DFT results

optB88-vdW//r²SCAN+rVV10 gives the reaction Hacac → C5H8O2* (in which the surface's Si-Si bond parts; Hacac = acetylacetone (enol)) on H/Si(100)-(2×1) at one H per dimer atom (1.18 nm² cell) (remark: r2SCAN+rVV10 missed its lab check on barriers) an activation barrier (from the adsorbed state) of 1.43 eV and a transition-state energy (relative to the separated reactants) of 0.91 eV.